Calculated properties

When ZrSe3 [P2_1/m] is calculated with HSE06, the magnitude of the HSE06 band gap change under 1% in-plane tensile strain is 206.7 meV.
When Pd2S3 [Pmmn] is calculated with HSE06, the magnitude of the HSE06 band gap change under 1% in-plane tensile strain is 62.4 meV.